First-principles data

RPBE gives interstitial Cl in Pd2Al3 (P-3m1) (remark: not checked against measurements; a host atom left its site as it relaxed) a formation energy relative to the most stable Cl site in the extreme Pd-rich limit, where a native defect has zero formation energy of 0.00 eV, a formation energy relative to the most stable Cl site in the extreme Al-rich limit, where a native defect has zero formation energy of 0.80 eV and a ΔE_f relative to the most stable Cl site (midpoint chemical potentials) of 0.36 eV.